Simulation summary

We ran DFT-r2SCAN on the (101) surface of CuIr2O6 in P42/mnm (ending in Cu over O) and found that its work function is 5.7 eV. We ran DFT-r2SCAN on a (10-11) slab of FeGa in R-3m (top layer Fe, then 2 Ga) and found that its work function is 4.4 eV. When the (001) surface of ScGa2 in Cmmm (ending in half a plane of Ga over Sc2Ga) is calculated with DFT-r2SCAN, the work function is 4.0 eV. We ran DFT-r2SCAN on a (100) slab of CaIrIn2Ga2 in Pmma (top layer In, then CaIrGa) and found that its work function is 3.9 eV. We ran DFT-r2SCAN on a (110) slab of YPdGa2 in Cmcm (top layer 2 Ga, then Pd) and found that its work function is 4.5 eV. When a (10-12) slab of GdPdSb in P6_3mc (top layer Pd, then Sb) is calculated with DFT-r2SCAN, the work function is 3.6 eV. When the (100) surface of Ba2SmCu3O7 in Pmmm (ending in Cu3O5 over Ba2SmO2) is calculated with DFT-r2SCAN, the work function is 6.3 eV. When a (1-23) slab of Ge3Si13 in P1 (top layer Ge2Si6, then GeSi7) is calculated with DFT-r2SCAN, the work function is 4.8 eV.